Calculations on orthorhombic Ca2 S4 Sn1 (Pbam, no. 55) with TASK yield a calculated TASK lowest direct band gap minus fundamental band gap of 0.07 eV.